Computed values

| crystal | symmetry | method | remark | result | experiment |
|---|---|---|---|---|---|
| zinc-blende BSb | - | HSE06 | - | atomic volume 17.8 Å³/atom | - |
| stibnite Sb2S3 | Pnma | RPBE | it relaxed far from the starting structure; the highest of several in any direction | ωLO(q → 0) 344 cm⁻¹ | - |
| rhombohedral B4C | - | r2SCAN+rVV10 | - | a 5.628 Å; c lattice constant 12.067 Å | a = 5.6, c = 12.1 Å |
| LiIn | Fd-3m | RPBE | from a calculation that gave no moduli | elastic constant C11 29.8 GPa; elastic constant C12 28.9 GPa; elastic constant C13 28.9 GPa; elastic constant C33 29.8 GPa; elastic constant C44 21.5 GPa; elastic constant C66 21.5 GPa | C11 = 55.89 GPa (single crystal, 293 K, ultrasonic), C12 = 41.69 GPa (single crystal, 293 K, ultrasonic), C44 = 26.66 GPa (single crystal, 293 K, ultrasonic) |